Computed values

Within r2SCAN+rVV10, a free-standing HfO2 slab (parent phase: polar orthorhombic Pca21, orientation: (001), cation layers: 6) (polar axis c, 1×2 cell, with 2 × (OH⁻ added on the positive face and H⁺ added on the negative face), doped with 1 Al for Hf and 1 interstitial H per 52 Å² cell, dopants in the outermost cation layer at the polarization's negative face) (remark: not checked against measurements) is found to have an average ECN of Al of 4.7, an average nearest-neighbor bond length of Al of 1.864 Å, a mean Bader charge q_B of aluminum of 2.50 e, a d_min(Al–H) of 3.19 Å and a mean change of the bond vectors well away from the dopants of 0.01 Å.

Ag diffusion by exchange with a vacancy in CoSi2 (cobalt silicide) (Fm-3m) (on Co's site, paired with a vacancy of Co) was studied in optB86b-vdW on r2SCAN geometries (remark: not checked against measurements; an upper bound; activation energies built on it missed their lab check), where its E_m (3D) equals 2.08 eV and its maximum saddle-point energy of the dopant-moving jumps, with the lowest dopant–vacancy pair as zero equals 1.65 eV.

A Si atom (in H4NSi3; bonded to 2 H and N, and to 2 Ir of the surface) of reacted trisilylamine (split into H4NSi3 (on Ir and O) and 5 × H (on Ir)) on Ir(111), with a quarter layer of O in fcc hollows (2×2) (coverage 0.98 per nm²) was studied in PBEsol ΔSCF on r2SCAN+rVV10 geometries (remark: not checked against measurements; other products may be lower), where its Si 2p3/2 binding energy shift relative to Si bonded to 3 H and N in gas-phase SiH3(NSi2H6), with the work function of the adsorbate-free surface added equals -1.30 eV.

A Hf interstitial in Hf2Si (hafnium silicide) (I4/mcm) (in an open site, not as a dumbbell, lowest such form found) was studied in r2SCAN, where its ΔV_rel, 96-site supercell equals 25.7 Å^3.